Compound, System, Theory, Remark, Result
gas-phase dissociative ionization e⁻ + ZnCl(OEt) → ZnCl⁺ + OEt + 2 e⁻, -, CCSD(T)//ωB97X-D3(BJ), not checked against measurements; a structure keeps a stray imaginary mode, thermochemical onset at 0 K 12.61 eV
hydroxylated anatase TiO₂ (001) facet with 4.7 singly coordinated OH groups per nm², "C atom (bonded to 3 H and C; 2.2 Å above the adsorbate-free surface's top heavy atom) of intact adsorbed iPrOH, adsorbate coverage of 0.78 per nm²", PBEsol ΔSCF on r2SCAN+rVV10 geometries, the real surface's full reconstruction is left out, carbon 1s ionisation energy referred to the adsorbate-free surface's vacuum level after calibration against a single measured line 290.25 eV
NiH⁺ + H + 2e⁻ channel in electron ionization of gaseous NiH₂, -, B2GP-PLYP-D3(BJ)//ωB97X-D3(BJ), not checked against measurements; a ground state's spin is unsure, thermochemical onset at 0 K 10.34 eV
shorted metal-ferroelectric-metal structure of Pca2_1 ZrO₂(001) with Ti-terminated TiN(111) as top and bottom electrodes, "6 cation layers, rock-salt TiN strained to match the film, abrupt interfaces, single domain, polarization referenced to cubic fluorite", PBEsol with a finer k-mesh on r2SCAN+rVV10 geometries, the same calculation in HSE06 missed its lab check; the film is so thin that its interfaces distort its middle, n-type Schottky barrier with polarisation pointing away from the interface 0.53 eV; Schottky barrier for electrons Φ_Bn (P toward the contact) 0.30 eV; hole Schottky barrier height with polarization pointing away from the interface 3.25 eV; hole SBH at the interface on the head side of the polarization vector 3.48 eV